| compound | method | remark | result |
|---|---|---|---|
| Ag2O3(010) on GeS(001) | r2SCAN+rVV10 | - | work of separation 3.10 J/m²; shortest distance across 1.70 Å; interface dipole 2.11 eV |
| Ni(100) on SiS2(010) | r2SCAN+rVV10 | this method failed a lab check: work of separation | work of separation 1.81 J/m² |
| Ti2GaN(0001) on V3Sn(100) | r2SCAN+rVV10 | - | work of separation 4.30 J/m²; shortest distance across 2.73 Å; contact potential 0.47 eV |
| P-62m Pt2Ge(11-21) on P42/mnm TaO2(101) | r2SCAN+rVV10 | - | work of separation 2.41 J/m²; shortest distance across 2.54 Å; contact potential 1.92 eV |